Task: estimate the r²SCAN+rVV10 result for the monoclinic Ni3Sn4(100)/triclinic HfZrO4(001) [baddeleyite (001)] interface (remark: this method failed a lab check: work of separation).
Answer: W_sep 0.998 J/m2

Q: What does r²SCAN+rVV10 give for the cubic Ca3BiN(110)/cubic SrF2(110) interface, coincidence cell 2?
A: The W_sep is 0.619 J/m2, the minimum atom–atom distance between film and substrate is 2.27 angstrom and the interfacial dipole is 0.809 eV.

Task: estimate the r²SCAN+rVV10 result for the rhombohedral Ni3S2(10-11)/cubic CaTe(100) interface (remark: this method failed a lab check: work of separation).
Answer: W_sep 0.627 J/m2

Q: What does r²SCAN+rVV10 give for Pt(001) on top of baddeleyite-structured ZrO2(001) (remark: this method failed a lab check: a work of adhesion's change between two substrates)?
A: The W_sep is 1.50 J/m2, the adhesion energy Wad (capped at twice the metal's surface energy) is 1.50 J/m2 and the contact angle θ is 114 degrees.

Task: estimate the r²SCAN+rVV10 result for the cubic CoSi2(111)/orthorhombic CuTe(001) interface.
Answer: W_sep 0.500 J/m2, minimum atom–atom distance between film and substrate 2.65 angstrom and ΔΦ (CoSi2 relative to CuTe) 0.483 eV

Task: estimate the r²SCAN+rVV10 result for the orthorhombic InI(001)/tetragonal CdAs2(100) interface, coincidence cell 2.
Answer: W_sep 0.512 J/m2, minimum atom–atom distance between film and substrate 2.77 angstrom and interfacial dipole 0.367 eV

Task: estimate the r²SCAN+rVV10 result for the trigonal ZrTe2(0001)/tetragonal BaO2(110) interface (remark: this method failed a lab check: work of separation).
Answer: W_sep 0.413 J/m2

Q: What does r²SCAN+rVV10 give for the hexagonal Mg(10-10)/tetragonal YSi2(103) interface?
A: The W_sep is 1.37 J/m2, the minimum atom–atom distance between film and substrate is 2.56 angstrom and the ΔΦ (Mg relative to YSi2) is -0.693 eV.

Q: What does r²SCAN+rVV10 give for Ir(111) on ZrO2(101) (tetragonal zirconia structure) (remark: this method failed a lab check: a work of adhesion's change between two substrates)?
A: The W_sep is 1.47 J/m2, the adhesion energy Wad (capped at twice the metal's surface energy) is 1.47 J/m2 and the contact angle θ is 120 degrees.

Q: What does r²SCAN+rVV10 give for P4/nmm ThOSe(001) on I-42d CuInSe2(110)?
A: The W_sep is 0.464 J/m2, the minimum atom–atom distance between film and substrate is 2.47 angstrom and the interfacial dipole is -0.0663 eV.

Task: estimate the r²SCAN+rVV10 result for the orthorhombic PtSi(100)/rhombohedral NiS(11-20) interface.
Answer: W_sep 1.74 J/m2 and minimum atom–atom distance between film and substrate 2.14 angstrom

Task: estimate the r²SCAN+rVV10 result for the hexagonal Ti2InN(0001)/orthorhombic Zn2SnO4(101) [spinel (111)] interface (remark: this method failed a lab check: work of separation).
Answer: W_sep 2.82 J/m2

Task: estimate the r²SCAN+rVV10 result for Pnma CaZrO3(100) on P42/mnm SnO2(100), fit 2.
Answer: W_sep 2.10 J/m2, minimum atom–atom distance between film and substrate 2.00 angstrom and interfacial dipole -1.79 eV

Q: What does r²SCAN+rVV10 give for the orthorhombic PdSi(111)/cubic LaSb(100) interface?
A: The W_sep is 1.63 J/m2, the minimum atom–atom distance between film and substrate is 2.67 angstrom and the ΔΦ (PdSi relative to LaSb) is 0.617 eV.

Q: What does r²SCAN+rVV10 give for the bcc Ta(100)/monoclinic TaON(11-1) interface (remark: this method failed a lab check: work of separation)?
A: The W_sep is 3.37 J/m2.

Q: What does r²SCAN+rVV10 give for the β-BeO2H2(001)/cubic GaSb(110) interface?
A: The W_sep is 0.541 J/m2, the minimum atom–atom distance between film and substrate is 1.98 angstrom and the interfacial dipole is -1.51 eV.

Task: estimate the r²SCAN+rVV10 result for the hexagonal TaB2(0001)/olivine-type BeAl2O4(100) interface, coincidence cell 2 (remark: this method failed a lab check: work of separation).
Answer: W_sep 2.28 J/m2

Task: estimate the r²SCAN+rVV10 result for Sn(100) on top of tetragonal zirconia-structured HfO2(101) (remark: this method failed a lab check: a work of adhesion's change between two substrates).
Answer: W_sep 0.530 J/m2, adhesion energy Wad (capped at twice the metal's surface energy) 0.529 J/m2 and contact angle θ 96.3 degrees

Task: estimate the r²SCAN+rVV10 result for P63/mmc Pt2B(0001) on P63/mmc WS2(0001) (remark: this method failed a lab check: work of separation).
Answer: W_sep 0.682 J/m2

Q: What does r²SCAN+rVV10 give for the orthorhombic Sr3Sn2O7(100)/cubic GaAs(110) interface, coincidence cell 2?
A: The W_sep is 0.467 J/m2, the minimum atom–atom distance between film and substrate is 1.91 angstrom and the interfacial dipole is -1.99 eV.

Q: What does r²SCAN+rVV10 give for the orthorhombic SrSn(111)/cubic Rb2S(110) interface (remark: this method failed a lab check: work of separation)?
A: The W_sep is 0.616 J/m2.

Q: What does r²SCAN+rVV10 give for the monoclinic MoO2(100)/orthorhombic ScAlN2(100) [wurtzite (11-20)] interface (remark: this method failed a lab check: work of separation)?
A: The W_sep is 2.96 J/m2.

Q: What does r²SCAN+rVV10 give for the tetragonal Sn(100)/hexagonal K3As(0001) interface (remark: this method failed a lab check: work of separation)?
A: The W_sep is 0.796 J/m2.

Q: What does r²SCAN+rVV10 give for the monoclinic YNbO4(22-1)/fluorite CaF2(111) interface?
A: The W_sep is 1.37 J/m2, the minimum atom–atom distance between film and substrate is 2.16 angstrom and the interfacial dipole is -0.0220 eV.